compound & system & functional & remark & thermodynamic threshold energy at 0 K [eV] \\
\hline
dissociative electron attachment to gas-phase OsI3 yielding OsI2⁻ + I & - & r²SCAN-D4//ωB97X-D3(BJ) & not checked against measurements & -0.36 \\
dissociative electron attachment to gas-phase InHBr2 yielding InBr2⁻ + H & - & ωB97M-V//ωB97X-D3(BJ) & not checked against measurements & -0.49 \\
dissociative electron attachment to gas-phase TiFCl yielding TiF⁻ + Cl & - & B2GP-PLYP-D3(BJ)//ωB97X-D3(BJ) & not checked against measurements & 4.08 \\
the gas-phase dissociative electron attachment e⁻ + Si(SiH3)F → SiF⁻ + SiH3 & - & PBE0-D3(BJ)//ωB97X-D3(BJ) & not checked against measurements & 1.39 \\
the gas-phase ion-pair formation e⁻ + MeCH=NH → HCNH⁺ + CH3⁻ + e⁻ & parent molecule: ethanimine & B2GP-PLYP-D3(BJ)//ωB97X-D3(BJ) & not checked against measurements & 10.78 \\
gas-phase ion-pair dissociation e⁻ + TeO2F2 → TeOF2⁺ + O⁻ + e⁻ & - & ωB97M-V//ωB97X-D3(BJ) & not checked against measurements; unsure, as CCSD(T) disagrees & 11.25 \\
the gas-phase dissociative ionization e⁻ + BrF5 → BrF4 + F⁺ + 2 e⁻ & - & r²SCAN-D4//ωB97X-D3(BJ) & not checked against measurements & 19.89 \\
RuCl⁺ + OH + 2e⁻ channel in electron ionization of gas-phase RuCl(OH) & - & ωB97M-V//ωB97X-D3(BJ) & not checked against measurements & 11.93 \\
e + P(SiH3) → SiH3+ + P- + e (ion-pair production, gas phase) & - & CCSD(T)//ωB97X-D3(BJ) & not checked against measurements & 9.95 \\
gas-phase ion-pair formation e⁻ + Ta(NtBu)(NH2) → Ta(NtBu)⁺ + NH2⁻ + e⁻ & - & r²SCAN-D4//ωB97X-D3(BJ) & not checked against measurements; a ground state's spin is unsure & 10.26 \\
gas-phase dissociative ionization e⁻ + CrO2Me2 → Cr(O)Me2 + O⁺ + 2 e⁻ & - & B2GP-PLYP-D3(BJ)//ωB97X-D3(BJ) & not checked against measurements; the double hybrid and the other functionals disagree; spin-contaminated & 20.01 \\
the gas-phase dissociative ionization e⁻ + SF2Br → SF2 + Br⁺ + 2 e⁻ & - & ωB97M-V//ωB97X-D3(BJ) & not checked against measurements & 12.15 \\